DFT results

Zr3SiO8 (I-42m, no. 121)
functional: r2SCAN+rVV10
density: 5.57 g/cm³
formation energy ΔE_cp relative to the most competing phases: 38 meV atom⁻¹
cohesive energy per atom: 7.37 eV/atom

OsAs4 (C2221, no. 20)
functional: r²SCAN
density: 8.54 g/cm³
formation energy ΔE_cp relative to the most competing phases: 46 meV atom⁻¹
cohesive energy per atom: 4.04 eV/atom

U2RhC2 (I4/mmm, no. 139)
functional: r²SCAN
density: 13.17 g/cm³
formation energy ΔE_cp relative to the most competing phases: -7 meV atom⁻¹
cohesive energy per atom: 6.75 eV/atom
electronic density of states at the Fermi level N(E_F): 0.71 per eV per atom

Ba3Au8 (Immm, no. 71)
functional: r²SCAN
density: 11.21 g/cm³
formation energy ΔE_cp relative to the most competing phases: 24 meV atom⁻¹
cohesive energy per atom: 3.72 eV/atom
electronic density of states at the Fermi level N(E_F): 0.27 per eV per atom

Nb5Ge (Cmmm, no. 65)
functional: r²SCAN
density: 8.51 g/cm³
formation energy ΔE_cp relative to the most competing phases: 67 meV atom⁻¹
cohesive energy per atom: 6.20 eV/atom
electronic density of states at the Fermi level N(E_F): 0.70 per eV per atom

fluorite-type CoSi2
functional: r²SCAN
density: 5.09 g/cm³
formation energy ΔE_cp relative to the most competing phases: -82 meV atom⁻¹
cohesive energy per atom: 5.09 eV/atom
electronic density of states at the Fermi level N(E_F): 0.32 per eV per atom
measured: density 4.95 g/cm³ (cubic), cohesive energy 341.1 kcal/mol, or 4.931 eV per atom (latent heat of sublimation)

SnV2O6 (C2/m, no. 12)
functional: r2SCAN+U
density: 5.57 g/cm³
formation energy ΔE_cp relative to the most competing phases: 44 meV atom⁻¹

Y2BC2 (I4/mmm, no. 139)
functional: GGA-PBEsol
density: 5.03 g/cm³
formation energy ΔE_cp relative to the most competing phases: -19 meV atom⁻¹
electronic density of states at the Fermi level N(E_F): 0.49 per eV per atom

LiCd6 (P4/mmm, no. 123)
functional: r²SCAN
density: 7.42 g/cm³
formation energy ΔE_cp relative to the most competing phases: 34 meV atom⁻¹
cohesive energy per atom: 1.22 eV/atom
electronic density of states at the Fermi level N(E_F): 0.30 per eV per atom

Cr3AlC2 MAX phase (P63/mmc, no. 194)
functional: GGA-PBEsol
density: 5.70 g/cm³
formation energy ΔE_cp relative to the most competing phases: 80 meV atom⁻¹
electronic density of states at the Fermi level N(E_F): 0.78 per eV per atom

BiScO4 (P2/c, no. 13)
functional: r²SCAN
density: 6.97 g/cm³
formation energy ΔE_cp relative to the most competing phases: 25 meV atom⁻¹
cohesive energy per atom: 5.06 eV/atom

perite PbBiO2Cl
functional: r2SCAN+rVV10
density: 8.31 g/cm³
formation energy ΔE_cp relative to the most competing phases: -73 meV atom⁻¹
cohesive energy per atom: 3.99 eV/atom
measured: density 8.24 g/cm³ (perite, X-ray cell)

CdCN2 (R-3m)
functional: r²SCAN
density: 4.79 g/cm³
formation energy ΔE_cp relative to the most competing phases: -13 meV atom⁻¹
cohesive energy per atom: 4.59 eV/atom

K2ZnSi2O6 (C2221, no. 20)
functional: r2SCAN+rVV10
density: 3.19 g/cm³
formation energy ΔE_cp relative to the most competing phases: -19 meV atom⁻¹
cohesive energy per atom: 5.36 eV/atom

GdZnSi3 (I4mm, no. 107)
functional: r2SCAN+rVV10
density: 5.69 g/cm³
formation energy ΔE_cp relative to the most competing phases: 259 meV atom⁻¹
cohesive energy per atom: 4.27 eV/atom
electronic density of states at the Fermi level N(E_F): 0.32 per eV per atom

Pt3Bi2Se2 (I213, no. 199)
functional: r2SCAN+rVV10
density: 12.31 g/cm³
formation energy ΔE_cp relative to the most competing phases: 30 meV atom⁻¹
cohesive energy per atom: 4.41 eV/atom
electronic density of states at the Fermi level N(E_F): 0.22 per eV per atom

SnSbSe (C2/m, no. 12)
functional: rev-vdW-DF2
density: 5.58 g/cm³
formation energy ΔE_cp relative to the most competing phases: 191 meV atom⁻¹
electronic density of states at the Fermi level N(E_F): 0.03 per eV per atom

Tl2Hg5Te8 (I-4m2, no. 119)
functional: r2SCAN+rVV10
density: 7.64 g/cm³
formation energy ΔE_cp relative to the most competing phases: 32 meV atom⁻¹
cohesive energy per atom: 2.05 eV/atom
electronic density of states at the Fermi level N(E_F): 0.01 per eV per atom

NbMn2Ni9 (P4/mmm)
functional: r²SCAN
density: 8.80 g/cm³
formation energy ΔE_cp relative to the most competing phases: 36 meV atom⁻¹
cohesive energy per atom: 4.74 eV/atom
electronic density of states at the Fermi level N(E_F): 0.59 per eV per atom

CdSiAsP (Cc, no. 9)
functional: r²SCAN
density: 4.54 g/cm³
formation energy ΔE_cp relative to the most competing phases: 3 meV atom⁻¹
cohesive energy per atom: 3.24 eV/atom

Ca3Nb2O8 (I41/a, no. 88)
functional: r²SCAN
density: 4.21 g/cm³
formation energy ΔE_cp relative to the most competing phases: 22 meV atom⁻¹
cohesive energy per atom: 6.42 eV/atom
measured: Ca3Nb2O8 (phase not stated): density 4.23 g/cm³

Ca3RhGa3 (Imm2, no. 44)
functional: r²SCAN
density: 4.26 g/cm³
formation energy ΔE_cp relative to the most competing phases: 53 meV atom⁻¹
cohesive energy per atom: 3.47 eV/atom
electronic density of states at the Fermi level N(E_F): 0.55 per eV per atom

Cd4Al6O13 (I-43m)
functional: r2SCAN+rVV10
density: 4.22 g/cm³
formation energy ΔE_cp relative to the most competing phases: 75 meV atom⁻¹
cohesive energy per atom: 5.40 eV/atom

SmPd2Ge (Pnma, no. 62)
functional: r²SCAN
density: 9.65 g/cm³
formation energy ΔE_cp relative to the most competing phases: -13 meV atom⁻¹
electronic density of states at the Fermi level N(E_F): 0.38 per eV per atom

Ga2GeTe (I-42d)
functional: r2SCAN+rVV10
density: 5.39 g/cm³
formation energy ΔE_cp relative to the most competing phases: -15 meV atom⁻¹
cohesive energy per atom: 3.38 eV/atom

ordered ScSb0.5P0.5 (P63/mmc, no. 194)
functional: r²SCAN
density: 4.58 g/cm³
formation energy ΔE_cp relative to the most competing phases: 23 meV atom⁻¹
cohesive energy per atom: 4.88 eV/atom
electronic density of states at the Fermi level N(E_F): 0.23 per eV per atom

TlSrCl3 (Cmcm)
functional: r2SCAN+rVV10
density: 4.37 g/cm³
formation energy ΔE_cp relative to the most competing phases: 43 meV atom⁻¹
cohesive energy per atom: 3.83 eV/atom

CsCu4Se3 (P4/mmm)
functional: r²SCAN
density: 6.16 g/cm³
formation energy ΔE_cp relative to the most competing phases: 19 meV atom⁻¹
cohesive energy per atom: 3.44 eV/atom
electronic density of states at the Fermi level N(E_F): 0.44 per eV per atom

SrZr2O5 (Cmcm)
functional: r²SCAN
density: 5.00 g/cm³
formation energy ΔE_cp relative to the most competing phases: 46 meV atom⁻¹
cohesive energy per atom: 7.03 eV/atom

zinc-blende BeTe
functional: r²SCAN
density: 4.99 g/cm³
formation energy ΔE_cp relative to the most competing phases: -465 meV atom⁻¹
cohesive energy per atom: 3.50 eV/atom
measured: density 5.09 g/cm³ (zincblende, calculated density), cohesive energy 661 kJ/mol (heats of formation)

A15 Mo3Ge (Pm-3n, no. 223)
functional: r²SCAN
density: 9.96 g/cm³
formation energy ΔE_cp relative to the most competing phases: -85 meV atom⁻¹
cohesive energy per atom: 5.35 eV/atom
electronic density of states at the Fermi level N(E_F): 0.46 per eV per atom
measured: density 9.7 g/cm³ (cubic)

Hg8Pb3 (P-1)
functional: r²SCAN
density: 12.15 g/cm³
cohesive energy per atom: 1.09 eV/atom
electronic density of states at the Fermi level N(E_F): 0.33 per eV per atom